Calculated properties

Ni₁₈AlO₃₈ (R3̄); r2SCAN meta-GGA; bulk modulus B 69 GPa
BaTiN₂ (P4/nmm); r2SCAN meta-GGA; bulk modulus B 111 GPa
CaF₂ (P4₂/mnm); r2SCAN meta-GGA; bulk modulus B 71 GPa; vs measured: CaF2 (Fm-3m): bulk modulus = 82 GPa
MgAu₂Al (Fm3̄m); r2SCAN meta-GGA; bulk modulus B 116 GPa
AgCdTeI (P3m1); r2SCAN+rVV10; bulk modulus B 36 GPa
PbY₂ZrO₆ (R3); r2SCAN meta-GGA; bulk modulus B 134 GPa
Li₃YCo₂Zr₂N₆ (Cm); r2SCAN meta-GGA; bulk modulus B 149 GPa
Nb₁₂Mn₃Fe (Fm3̄); r2SCAN meta-GGA; bulk modulus B 162 GPa
PbSnSe₂ (R3̄m); r2SCAN+rVV10; bulk modulus B 55 GPa
Ti₂MnSb₃ (P6₃/mmc); r2SCAN meta-GGA; bulk modulus B 77 GPa
Zr2Ge (Fddd); r2SCAN meta-GGA; bulk modulus B 127 GPa
Fe₉Al₁₃Ge₂ (C2/m); r2SCAN meta-GGA; bulk modulus B 123 GPa
Sc₂Nb₃Mn₉Al (C2); r2SCAN meta-GGA; bulk modulus B 86 GPa
CrV₂O₅ (Cc); r2SCAN+U; bulk modulus B 214 GPa
NdMnAsTe (Pmmn); r2SCAN+rVV10; bulk modulus B 62 GPa
Ca₂Co₃RuGa₃Ge (Pmm2); r2SCAN meta-GGA; bulk modulus B 87 GPa
FeMoO₄ (I4₁md); r2SCAN+U; bulk modulus B 203 GPa
Os₆PtB₇ (P6̄m2); r2SCAN meta-GGA; bulk modulus B 356 GPa
Co₄BeSi₈ (Pm3̄m); r2SCAN meta-GGA; bulk modulus B 200 GPa
Be₂MnO₃ (Pna2₁); r2SCAN+U; bulk modulus B 176 GPa
CsFeSe₂ (C2/c); r2SCAN+rVV10; bulk modulus B 26 GPa
VOF (Cmmm); r2SCAN+U; bulk modulus B 190 GPa
HfTaFe4Sn2 (P4/mmm); r2SCAN meta-GGA; bulk modulus B 143 GPa
Fe₆CoIrPt (P3̄m1); r2SCAN meta-GGA; bulk modulus B 206 GPa